DFT results

According to PBEsol, Sn₃Bi₂ (P-3m1, No. 164) (remark: doubtful) has an electronic density of states near the Fermi level (within about 0.2 eV) of 0.438 states/eV per atom.